Calculations on a substitutional fluorine impurity (F_O) in amorphous InGaZnO₄ prepared by melt quenching at 270 K/ps (originally fourfold-coordinated O site, 1.88 Å to Ga, 2.18 Å to In, 2.22 Å to Ga, 2.30 Å to In) with HISS (remark: a learned potential made the glass; not checked against measurements; one site in one model; may include the glass's own relaxation; includes a lasting rearrangement of the glass) yield a (+/-) CTL below the CBM of -0.15 eV.